DFT results

With HSE06+SOC, we obtain for p-type carriers in CdAl₄As₄Se (space group No. 160) a thermoelectric power (TEP) at 300 K with doping of 1e+18 per cubic centimetre of 440 μV/K, a thermoelectric power (TEP) at 300 K with doping of 1e+19 per cubic centimetre of 254 μV/K, a thermoelectric power (TEP) at 300 K with doping of 1e+20 per cubic centimetre of 116 μV/K and a thermoelectric power (TEP) at 300 K with doping of 1e+21 per cubic centimetre of 50 μV/K.